First-principles data

Q: What does DFT-r2SCAN give for BaIrP2Rh in I-4m2, no. 119?
A: The energy of formation is -1.05 eV/atom.

Task: estimate the DFT-r2SCAN result for Cu4Ni in P4_2/m, no. 84 (at 8 GPa).
Answer: computed band gap 0.00 eV
Experimentally, Cu0.8Ni0.2 (alloy) at ambient pressure has a band gap of 0 eV (metallic, no gap).

Q: What does vdW-DF-cx give for ordered Cd0.5Zn0.5S in P-4m2, no. 115 (+1.6% biaxial strain in the (110) plane, other dimensions held)?
A: The computed smallest direct gap is 1.424 eV.

Task: estimate the DFT-r2SCAN result for In2O4SiZn in C2/m, no. 12 (+3% biaxial strain in the (001) plane).
Answer: reflectance at 589 nm 40.45 %, refractive index at 589 nm 2.913, extinction coefficient at 589 nm 2.063, refractive index at 193 nm 1.499 and extinction coefficient at 193 nm 0.912